First-principles data

Calculations on the Sc_Hf–N_O complex in m-HfO2 (defect charge +1, O site with CN = 3, C1 point symmetry) with DFT-r2SCAN yield a nitrogen–oxygen bond distance in the defect center of 1.403 angstrom and a total spin magnetic moment of 1 μ_B. Calculations on the N_O–F_O complex in ordered Hf0.5Zr0.5O2 [#7] (polar ortho. phase, Hf and Zr (001) planes stacked alternately, O site of coordination number 3, net charge +2, C1 defect symmetry) with DFT-r2SCAN (remark: the structure may be metastable in r2SCAN) yield a nitrogen–oxygen bond distance in the defect center of 1.547 angstrom, an average F–Hf bond length over 2 bonds to the defect F of 2.191 angstrom and a total spin magnetic moment of 0 μ_B.